Slack's formula on r2SCAN+rVV10's elastic constants gives monoclinic XeIBr (P21/c, no. 14) a phonon thermal conductivity at T = 300 K (Slack model) of 0.1 W m-1 K-1. Slack's formula on r2SCAN's elastic constants predicts that tetragonal barium aluminum sulfide (BaAl2S4) (I422, no. 97) has a phonon thermal conductivity at T = 300 K (Slack model) of 4.6 W m-1 K-1. Slack's formula on r2SCAN's elastic constants gives cubic RbAgTa2O6 (Fm-3m, no. 225) a phonon thermal conductivity at T = 300 K (Slack model) of 22.0 W m-1 K-1. Slack's formula on r2SCAN's elastic constants gives NaLi2Br3 (P-3m1) a phonon thermal conductivity at T = 300 K (Slack model) of 3.0 W m-1 K-1. Slack's formula on r2SCAN+rVV10's elastic constants predicts that tetragonal BaGa2Te4 (I422, no. 97) has a phonon thermal conductivity at T = 300 K (Slack model) of 2.7 W m-1 K-1. Slack's formula on r2SCAN's elastic constants gives trigonal MgBe2V2O8 (P-3, no. 147) a phonon thermal conductivity at T = 300 K (Slack model) of 7.6 W m-1 K-1. Slack's formula on r2SCAN's elastic constants gives rhombohedral BaInPF (R-3m, no. 166) a phonon thermal conductivity at T = 300 K (Slack model) of 5.2 W m-1 K-1. Experiment gives CuAlO2 (R-3m) a thermal conductivity of 3.5 W/(m K) (delafossite, 298 K, bulk material). Slack's formula on r2SCAN's elastic constants predicts that 3R-copper(I) aluminate has a phonon thermal conductivity at T = 300 K (Slack model) of 21.2 W m-1 K-1. Slack's formula on r2SCAN's elastic constants gives orthorhombic CsRbYF5 (C2221, no. 20) a phonon thermal conductivity at T = 300 K (Slack model) of 0.6 W m-1 K-1. Slack's formula on r2SCAN's elastic constants predicts that Ba3SrB8S16 (P422) has a phonon thermal conductivity at T = 300 K (Slack model) of 1.6 W m-1 K-1. Slack's formula on r2SCAN's elastic constants gives RhBO3 (R-3c) a phonon thermal conductivity at T = 300 K (Slack model) of 18.6 W m-1 K-1. Slack's formula on r2SCAN's elastic constants predicts that Al2UO6 (P-31m) has a phonon thermal conductivity at T = 300 K (Slack model) of 16.2 W m-1 K-1. Slack's formula on r2SCAN+rVV10's elastic constants gives monoclinic Hg2Sn3S8 (C2/m, no. 12) a phonon thermal conductivity at T = 300 K (Slack model) of 1.2 W m-1 K-1. Slack's formula on r2SCAN+rVV10's elastic constants gives Ca3Mg2Cu2As4 (P-3m1) a phonon thermal conductivity at T = 300 K (Slack model) of 11.2 W m-1 K-1. Slack's formula on r2SCAN's elastic constants gives scheelite-type CaZnF4 a phonon thermal conductivity at T = 300 K (Slack model) of 0.5 W m-1 K-1. Slack's formula on r2SCAN's elastic constants predicts that RbSrBiO3 (P63) has a phonon thermal conductivity at T = 300 K (Slack model) of 2.6 W m-1 K-1. Slack's formula on r2SCAN's elastic constants gives RhF3 (R-3c) a phonon thermal conductivity at T = 300 K (Slack model) of 5.0 W m-1 K-1. Slack's formula on r2SCAN's elastic constants predicts that MgNb2O4 (Imm2) has a phonon thermal conductivity at T = 300 K (Slack model) of 25.8 W m-1 K-1. Slack's formula on r2SCAN+rVV10's elastic constants gives BeF2 (P1) a phonon thermal conductivity at T = 300 K (Slack model) of 2.5 W m-1 K-1. Slack's formula on r2SCAN's elastic constants gives YNb3O6 (P-62m) a phonon thermal conductivity at T = 300 K (Slack model) of 20.5 W m-1 K-1. Slack's formula on r2SCAN+rVV10's elastic constants predicts that rhombohedral lutetium oxide iodide (LuOI) (R-3m, no. 166) has a phonon thermal conductivity at T = 300 K (Slack model) of 2.4 W m-1 K-1. Experimentally, V2O5 (Pmmn) has a thermal conductivity of 4.4 W/(m K) (298 K). Slack's formula on r2SCAN's elastic constants predicts that orthorhombic vanadia (V2O5) (Pmc21, no. 26) has a phonon thermal conductivity at T = 300 K (Slack model) of 1.6 W m-1 K-1. Slack's formula on r2SCAN+rVV10's elastic constants predicts that rhombohedral KLaSe2 (R-3m, no. 166) has a phonon thermal conductivity at T = 300 K (Slack model) of 6.6 W m-1 K-1. Slack's formula on r2SCAN+rVV10's elastic constants predicts that monoclinic ZnC2N3 (C2/m, no. 12) has a phonon thermal conductivity at T = 300 K (Slack model) of 0.3 W m-1 K-1.